DFT results

r²SCAN+rVV10 run on Ag1 Ga1 Mn2 Te4 (space group C2, No. 5), (110) face (remark: may be polar) finished: surface energy γ = 0.57 J/m2
r²SCAN+U run on CuRu3O12 (space group R3c) finished: calculated energy gap = 0.07 eV